Simulation summary

| Crystal | Case | Method | Remark | Monolayer thickness (from the uncoated surface's top atom to the molecules', not counting H) [Å] |
|---|---|---|---|---|
| clean Cu(111) | ordered monolayer of the thiol C11H25NS (R-SH → RS* + ½ H2, R = 11-aminoundecyl), 4.55 molecules/nm², 1 per cell | rev-vdW-DF2 | this kind of calculation missed its lab check; without the metal adatoms that real thiolates bind | 14.1 |
| (001) face of bare monoclinic HfO2 | ordered monolayer of the phosphonic acid C8H19O3P (R-PO(OH)2 → RPO3H* + H*, R = octyl, H* on a surface anion), 3.79 molecules/nm², 1 per cell | rev-vdW-DF2 | this kind of calculation missed its lab check | 8.7 |
| OH-terminated α-Al2O3(0001) with a bridging OH density of 15.3 nm⁻² | ordered monolayer of the aminosilane C12H29NSi (O-H* + R-SiMe2(NMe2) → O-SiMe2R* + HNMe2, R = octyl), 3.41 molecules/nm², 2 per cell | rev-vdW-DF2 | this kind of calculation missed its lab check | 11.1 |
| clean Cu2O(111) surface | ordered monolayer of the alcohol C12H26O (R-OH → RO* + H*, R = dodecyl, H* on a surface anion), 4.84 molecules/nm², 3 per cell | rev-vdW-DF2 | this kind of calculation missed its lab check; a non-stoichiometric surface may be more stable; not every molecule is bonded to the surface; protons moved, so the layer isn't quite the equation's product; includes a rearrangement of the surface | 14.3 |
| clean W(110) | ordered monolayer of the thiol C7H8S (R-SH → RS* + ½ H2, R = benzyl), 4.04 molecules/nm², 2 per cell | rev-vdW-DF2 | this kind of calculation missed its lab check | 6.6 |
| clean Mo(110) | ordered monolayer of the thiol C11H22S (R-SH → RS* + ½ H2, R = undec-10-enyl), 4.09 molecules/nm², 2 per cell | rev-vdW-DF2 | this kind of calculation missed its lab check | 12.2 |
| clean Ru(0001) | ordered monolayer of the phosphonic acid C12H24F3O3P (R-PO(OH)2 → RPO3H* + ½ H2, R = 12,12,12-trifluorododecyl), 3.17 molecules/nm², 1 per cell | rev-vdW-DF2 | this kind of calculation missed its lab check | 13.7 |
| clean Au(111) | ordered monolayer of the phosphonic acid C6H7O3P (R-PO(OH)2 → RPO3H* + ½ H2, R = phenyl), 3.92 molecules/nm², 2 per cell | rev-vdW-DF2 | this kind of calculation missed its lab check; without the herringbone reconstruction | 7.3 |